| Crystal | Functional | Remark | Log10 of the high-pressure rate constant in s⁻¹ (200 °C) | Log10 of the high-pressure rate constant in s⁻¹ (300 °C) | Log10 of the high-pressure rate constant in s⁻¹ (400 °C) |
|---|---|---|---|---|---|
| gas-phase reaction InMe2(vinyl) → InHMe2 + C2H2 | transition-state theory on ωB97M(2)//PBE0-D3(BJ) | not checked against measurements | -11.1 | -6.8 | -3.8 |
| the gas-phase reaction SiH3(iBu) → SiH4 + Me2C=CH2 | transition-state theory on r2SCAN-D4//PBE0-D3(BJ) | not checked against measurements | -18.1 | -12.8 | -9.0 |
| the gas-phase reaction ZnMe(vinyl) → ZnHMe + C2H2 | transition-state theory on PBE0-D3(BJ) | not checked against measurements | -13.4 | -8.7 | -5.4 |
| the gas-phase reaction GeH3(iBu) → GeH2 + isobutane | transition-state theory on CCSD(T)//PBE0-D3(BJ) | not checked against measurements | -13.2 | -8.5 | -5.2 |
| the gas-phase reaction TaCl4(NEt2) → TaHCl4 + EtN=CHMe | transition-state theory on CCSD(T)//PBE0-D3(BJ) | not checked against measurements; the saddle lies below the separated products | -6.9 | -3.3 | -0.8 |
| gas-phase reaction ZrCl3(OtBu) → ZrCl3(OH) + Me2C=CH2 | transition-state theory on ωB97M(2)//PBE0-D3(BJ) | not checked against measurements | -7.7 | -3.9 | -1.3 |
| gas-phase reaction AlH2(NEtMe) → AlH2(NHMe) + C2H4 | transition-state theory on CCSD(T)//PBE0-D3(BJ) | not checked against measurements | -21.3 | -15.2 | -10.9 |
| the gas-phase reaction GeMe3(O2CH) → GeHMe3 + CO2 | transition-state theory on CCSD(T)//PBE0-D3(BJ) | not checked against measurements | -10.0 | -6.0 | -3.1 |
| gas-phase reaction AlH2(OMe) → AlH + MeOH | transition-state theory on PBE0-D3(BJ) | not checked against measurements | -17.6 | -12.1 | -8.2 |
| gas-phase reaction SnH3(NEtMe) → SnH3(NHMe) + C2H4 | transition-state theory on ωB97M-V//PBE0-D3(BJ) | not checked against measurements | -15.8 | -10.7 | -7.1 |
| gas-phase reaction SiH3(OPh) → SiH2 + phenol | transition-state theory on ωB97M-V//PBE0-D3(BJ) | not checked against measurements | -22.3 | -16.0 | -11.6 |
| gas-phase reaction Zn(iPr)Cl → ZnHCl + propene | transition-state theory on PBE0-D3(BJ) | not checked against measurements | -10.4 | -6.2 | -3.2 |
| gas-phase reaction SiF3(NEt2) → SiF3(NHEt) + C2H4 | transition-state theory on CCSD(T)//PBE0-D3(BJ) | not checked against measurements | -21.3 | -15.2 | -10.9 |
| gas-phase reaction SbH2(NCO) → SbH + HNCO | transition-state theory on CCSD(T)//PBE0-D3(BJ) | not checked against measurements; the products need a change of spin | -9.1 | -5.1 | -2.3 |
| gas-phase reaction GeH3(OtBu) → GeH3(OH) + Me2C=CH2 | transition-state theory on CCSD(T)//PBE0-D3(BJ) | not checked against measurements | -13.6 | -8.8 | -5.4 |
| gas-phase reaction W(NEtMe)5 → WH(NEtMe)4 + MeN=CHMe | transition-state theory on ωB97M(2)//PBE0-D3(BJ) | not checked against measurements; the saddle lies below the separated products | 0.3 | 2.5 | 4.1 |
| gas-phase reaction SnH3(NEt2) → SnH3(NHEt) + C2H4 | transition-state theory on CCSD(T)//PBE0-D3(BJ) | not checked against measurements | -15.5 | -10.5 | -6.9 |
| gas-phase reaction TeH(NEtMe) → TeH(NHMe) + C2H4 | transition-state theory on ωB97M-V//PBE0-D3(BJ) | not checked against measurements | -17.3 | -11.9 | -8.1 |
| gas-phase reaction AlCl2(NHiPr) → AlHCl2 + HN=CMe2 | transition-state theory on r2SCAN-D4//PBE0-D3(BJ) | not checked against measurements; the saddle lies below the separated products | 0.1 | 2.7 | 4.3 |
| gas-phase reaction NbEt5 → NbHEt4 + C2H4 | transition-state theory on ωB97M-V | not checked against measurements; the saddle lies below the separated products | 1.1 | 3.1 | 4.5 |
| gas-phase reaction Si(vinyl)(NMe2)3 → SiH(NMe2)3 + C2H2 | transition-state theory on CCSD(T)//PBE0-D3(BJ) | not checked against measurements | -27.5 | -20.3 | -15.2 |
| gas-phase reaction BH2F → BH + HF | transition-state theory on ωB97M-V//PBE0-D3(BJ) | not checked against measurements; the saddle lies below the separated products | -38.6 | -29.3 | -22.8 |
| the gas-phase reaction AlH2(NMe2) → AlH + HNMe2 | transition-state theory on ωB97M-V//PBE0-D3(BJ) | not checked against measurements; the program warned about an electronic state | -18.1 | -12.5 | -8.6 |
| gas-phase reaction AlMe2(NHiPr) → AlMe2(NH2) + propene | transition-state theory on PBE0-D3(BJ) | not checked against measurements | -19.4 | -13.7 | -9.6 |
| the gas-phase reaction AlH2F → AlH + HF | transition-state theory on r2SCAN-D4//PBE0-D3(BJ) | not checked against measurements; the saddle lies below the separated products | -21.7 | -15.5 | -11.1 |
| gas-phase reaction SiF3(NiPr2) → SiF3(NHiPr) + propene | transition-state theory on ωB97M(2)//PBE0-D3(BJ) | not checked against measurements | -19.1 | -13.4 | -9.4 |
| gas-phase reaction PH2(NHtBu) → PH + tBuNH2 | transition-state theory on CCSD(T)//PBE0-D3(BJ) | not checked against measurements; the products need a change of spin | -12.0 | -7.6 | -4.5 |
| gas-phase reaction TiEt(OMe)3 → TiH(OMe)3 + C2H4 | transition-state theory on PBE0-D3(BJ) | not checked against measurements | -5.3 | -2.1 | 0.2 |
| gas-phase reaction BMe2(O2CH) → BHMe2 + CO2 | transition-state theory on CCSD(T)//PBE0-D3(BJ) | not checked against measurements | -2.7 | 0.2 | 2.3 |
| gas-phase reaction Ag(OtBu) → Ag(OH) + Me2C=CH2 | transition-state theory on CCSD(T)//ωB97M-V | not checked against measurements; a large T1 diagnostic | -9.9 | -5.8 | -2.9 |
| gas-phase reaction BCl2(NHtBu) → BCl2(NH2) + Me2C=CH2 | transition-state theory on ωB97M(2)//PBE0-D3(BJ) | not checked against measurements | -19.2 | -13.3 | -9.1 |
| the gas-phase reaction BH2(NMe2) → BH3 + MeN=CH2 | transition-state theory on PBE0-D3(BJ)//ωB97M-V | not checked against measurements; the saddle lies below the separated products | -11.9 | -7.3 | -4.1 |